clean (111) surface of Rh, reaction Br* + H* → HBr (ligand's removal by adsorbed hydrogen; following HBr → Br* + H*), 0.99 nm² surface cell by r²SCAN+rVV10 (remark: r2SCAN+rVV10's magnetism here may be an artefact; the saddle covers only part of the step) → Bader charge of the reacting Br atom at the transition state -0.30 e, Bader charge of the reacting H atom at the transition state -0.19 e